First-principles data

Q: What does DFT-r2SCAN give for Mo1 Ru8 (I4/mmm)?
A: The density of states within about 0.2 eV of the Fermi level is 1.026 states/eV per atom.

Q: What does TM give for Ir2 Mg1 Mo1 (P4/mmm)?
A: The density of states within about 0.2 eV of the Fermi level is 0.575 states/eV per atom and the mean Fermi velocity is 5.836 10⁵ m/s.

Q: What does DFT-HSE06 give for Ga1 Ge1 In2 Zn2 (P1) (+1.6% biaxial strain in the (001) plane, other dimensions held) (remark: doubtful: this method may have relaxed the cell to another structure than the given one)?
A: The density of states within about 0.2 eV of the Fermi level is 0.319 states/eV per atom, the energy relative to the unstrained cell is 3.778 meV/atom and the mean in-plane stress, positive in tension is 1.715 GPa.

Task: estimate the DFT-r2SCAN result for Ga5 Ni2 Pt2 Ru1 (P4mm).
Answer: density of states within about 0.2 eV of the Fermi level 0.387 states/eV per atom

Q: What does DFT-PBEsol give for Ag1 Ir3 Ni1 (Cm) (on the lattice of NiAgCu3)?
A: The density of states within about 0.2 eV of the Fermi level is 1.005 states/eV per atom.

Task: estimate the DFT (LDA) result for Co1 Ir2 W1 (Ama2).
Answer: density of states within about 0.2 eV of the Fermi level 0.713 states/eV per atom

Task: estimate the r²SCAN+SOC result for MgZrCo2 (Fm-3m).
Answer: density of states within about 0.2 eV of the Fermi level 0.294 states/eV per atom

Task: estimate the DFT-PBEsol result for Ir3 Ni2 Pt1 (P3m1).
Answer: density of states within about 0.2 eV of the Fermi level 1.582 states/eV per atom, spin polarisation near the Fermi level -32.30 %, largest spin moment on one atom 0.667 μB and orbital moment of the most magnetic element 0.058 μB